Simulation summary

- tetragonal rutile tin(IV) oxide, gap: HSE06, wavelength: 589, thickness: 500: an independent-particle absorption spectrum (r2SCAN, shifted to HSE06's gap) Abbe number 30.7
- ThO2 (Fm-3m): r2SCAN with independent particles and HSE06's gap Abbe number 49.6